Calculated properties

Compound & Symmetry & Case & Functional & Result & lab value \\
\hline
calcite-type AlBO3 & - & - & DD-RSH-CAM & calculated bandgap energy 10.3 eV & - \\
beta-B2O3 & Cmc21 & temperature: 300 & Boltzmann equation in the hybrid HSE06 & HSE06-BTE ⟨κl⟩ at 300 K 120.50 W m⁻¹ K⁻¹; lowest principal lattice thermal conductivity κ_lat at T = 300 K with the HSE06 hybrid functional 108.6 W m⁻¹ K⁻¹; κL anisotropy (max/min) at 300 K from the HSE06 phonon BTE 1.17; mode-averaged relative phonon linewidth ⟨Γ/ω⟩ (HSE06 + BTE, 300 K) 0.32 %; off-diagonal share of the lattice thermal conductivity at 300 K in an HSE06 BTE calculation 0.29 % & B2O3 (amorphous): thermal conductivity 0.58 W/(m K) (300 K) \\
CsBiSb & C2/m & temperature: 600, bands: hse06, carriers: holes, doping: 19 & strained cells' stresses (r²SCAN+rVV10) & longitudinal elastic modulus (AMSET input) 26 GPa & - \\
barium lanthanum titanium oxide (BaLa2TiO6) & Pc, No. 7 & - & r²SCAN with the gap of HSE06, with independent particles & largest principal value of the long-wavelength refractive index n∞ 2.11; single-oscillator energy E0 8.7 eV & - \\
Mg2ReC2 & Pnma & - & r2SCAN & magnetic moment 0.0 μB per atom & - \\
Cd2SiTe2Se2 & C2 & - & a fit to the RPA's screening (on r²SCAN's bands) & range-separation parameter μ 1.18 Å⁻¹ & - \\
γ-SnF2 & P41212, No. 92 & - & r²SCAN+rVV10 & calculated smallest direct gap 4.18 eV & - \\
scandium niobium oxide (ScNb3O6) & P6322, No. 182 & gap: HSE06, wavelength: 1550, thickness: 500 & r²SCAN with independent particles and HSE06's gap & polarization-dependent absorption edge shift 0.61 eV; α at λ = 1550 nm 0.00 per μm; maximum theoretical power conversion efficiency (PCE) of a solar absorber layer 500 nm thick 23.7 %; high-frequency dielectric constant ε∞ in the independent-particle approximation 8.48 & - \\
MnCu2Gd2La2O10 & P21/c, No. 14 & - & HSE06, on the structure from r²SCAN+U, of the electrons alone, at long wavelengths & refractive index (RI) 2.319; refractive index anisotropy (Δn) 0.175 & - \\
Na2PdC4 & C2/m & - & HSEsol & calculated smallest direct gap 2.78 eV; density 3.13 g/cm^3; E_compound − E_competing phases 412 meV per atom & - \\
AlTi2AsO8 & C222 & (111) surface & r2SCAN & surface energy per unit area 0.9 J m-2 & - \\
intermetallic LaAg8In3 & I41/amd, No. 141 & - & r2SCAN & calculated bandgap energy 0.0 eV & - \\
VWReB6 & R-3m & - & r²SCAN+rVV10 & magnetic moment 0.0 μB per atom & - \\
GaAgSi2P4 & I-4, No. 82 & - & r²SCAN+rVV10 & formation energy from the elements -0.2 eV/atom & - \\
zinc beryllium selenide (ZnBe3Se4) & I-42m, No. 121 & temperature: 300 & Boltzmann equation in r²SCAN & r2SCAN BTE lattice thermal conductivity at 300 K, averaged over x, y and z 25.88 W m⁻¹ K⁻¹; minimum over directions of the r2SCAN lattice thermal conductivity (LTC) at 300 K 25.4 W m⁻¹ K⁻¹; ratio of maximum to minimum directional lattice thermal conductivity at 300 K from the Boltzmann transport equation with the r2SCAN functional 1.03; mean fractional phonon linewidth at T = 300 K from r²SCAN Boltzmann transport calculations 0.47 %; off-diagonal share of the lattice thermal conductivity at 300 K from r2SCAN Boltzmann transport 0.55 % & - \\
scandium zirconium indium nitride (ScZrInN) & P63mc, No. 186 & - & r2SCAN & mean atomic volume 17 Å^3/atom & - \\